DFT results

compound, symmetry, case, functional, core-level binding energy referenced to the Fermi level [eV], XPS chemical shift [eV], initial-state component of the XPS chemical shift [eV], core-level shift due to final-state effects [eV]
monoclinic Zr₂Ni₇, "C2/m, monoclinic", "Zr 3d core level, reference: zirconium, in space group 194", r2SCAN, 179.03, 0.23, -0.02, 0.24